amorphous SiO2 with 4.1 OH/nm², reaction [C4H10O2Si]H* + MoCl5 → [C4H10O2Si]MoCl4* + HCl at a full inhibitor layer of butyltrihydroxysilane (bound by Si(nBu)(OH)3 + H* → SiC4H11O2* + H2O; 2.8 per nm²), less one molecule per cell,, 1.45 nm² periodic slab model by r2SCAN+rVV10 (remark: an unconfirmed saddle; one patch of a glass that a learned potential made; the slab has a lower form) → d(H–Cl) of the reacting pair at the TS 1.47 Å, d(Mo–O) of the reacting pair at the TS 1.95 Å, d(O–H) of the reacting pair at the TS 1.32 Å, d(Mo–Cl) of the reacting pair at the TS 2.67 Å
amorphous Al2O3 with 7.2 OH/nm², reaction O-H* + MoCl5 → O-MoCl4* + HCl at a full inhibitor layer of HCOOH (bound by HCOOH + OH* → CHO2* + H2O; 4.5 per nm²), less one molecule per cell,, 1.11 nm² periodic slab model by r2SCAN+rVV10 (remark: one patch of a glass that a learned potential made; the slab has a lower form) → d(H–Cl) of the reacting pair at the TS 1.49 Å, d(Mo–O) of the reacting pair at the TS 1.95 Å, d(O–H) of the reacting pair at the TS 1.31 Å, d(Mo–Cl) of the reacting pair at the TS 2.62 Å